r2SCAN+SOC run on intermetallic HfAu (space group No. 51) finished: DOS within ~0.2 eV of EF = 0.977 states/eV per atom, Fermi velocity averaged over the Fermi surface = 3.439 10⁵ m/s
DFT (r2SCAN) run on hexagonal lanthana (space group No. 164), under biaxial strain of +0.8% in the (10-10) plane finished: lowest ω_opt(Γ) (< 0 if imaginary) = 101.4 1/cm, lattice thermal conductivity (κxx + κyy + κzz)/3 at 300 K = 3.573 W/(m K), κ_lat ⊥ c at 300 K = 3.655 W/(m K), phonon thermal conductivity along the c-axis at 300 K = 3.409 W/(m K), isotropic average of the lattice thermal conductivity tensor at 300 K in the absence of isotopic disorder = 3.574 W/(m K)
PET-OMat-S (machine-learned potential) run on ordered Mg0.2Cd0.2Hg0.6S (space group No. 160) finished: c44 = 14.99 GPa, polycrystalline Poisson's ratio ν (Hill average) = 0.348, polycrystalline longitudinal sound velocity = 3.600 km s⁻¹, transverse acoustic velocity vT in polycrystalline form = 1.737 km s⁻¹, ΘD (elastic) = 196.2 K
HSEsol run on ordered Mg0.8Zn0.2S0.6Se0.4 (space group No. 160) finished: me* = 0.21 m₀
hybrid DFT (HSE06) run on intermetallic RhPdZnAl (space group No. 99) (remark: without LO-TO splitting) finished: ω_max(Γ) = 335 1/cm
Hartree-Fock run on ordered In0.5Al0.5Sb0.25As0.75 (space group No. 8) finished: mean atomic volume = 28 Å3/atom
optB88-vdW run on ordered Sc0.25Ga0.5Al0.25N (space group No. 115) finished: ΘD (elastic) = 574.3 K
DFT (r2SCAN) run on scandium indium silicide Sc3In4Si2 (space group No. 189) finished: intrinsic resistivity at 300 K = 84 μΩ·cm
hybrid DFT (HSE06) run on YScCTe (space group No. 164) finished: calculated electronic band gap = 0.0 eV
SCAN run on barium magnesium oxide BaMgO2 (space group No. 129) finished: mean atomic volume = 15 Å3/atom
DFT (r2SCAN) run on aluminum gallium titanium oxide AlGa3TiO8 (space group No. 8), at p = 15 GPa finished: lowest ω_opt(Γ) (< 0 if imaginary) = 71.37 1/cm, orientationally averaged electronic relative permittivity εr,∞ = 3.952, long-wavelength refractive index n∞ averaged over polarisation directions = 1.988
hybrid DFT (HSE06) run on intermetallic Sr2PdGa3 (space group No. 187) finished: DOS within ~0.4 eV of EF = 0.526 states/eV per atom, Hill shear modulus = 19.41 GPa, E_VRH = 50.97 GPa, c11 = 89.31 GPa, c12 = 41.29 GPa, c13 = 38.57 GPa